Within HSE, neutral Mg on the Cr site in Mg2Cr3GaS8 (magnesium chromium gallium sulfide) (space group #166) (28-site supercell, all Δμ = 0 relative to the elemental phases) (remark: not the ground state; doubtful: it includes the strain energy of another functional's geometry) is found to have an E_f of 1.2 eV.
Within r²SCAN, the (10-10) intermetallic Sc3Pt2 surface (space group #164) (3.9 Å thick layer) is found to have a calculated VBM–CBM gap of 0.0 eV.